Computed values

Task: estimate the DFT (r2SCAN) result for the (100) surface of La3Bi3O11 (Pn-3) (remark: perhaps lowered by a distortion).
Answer: γ_surf 0.5 J/m²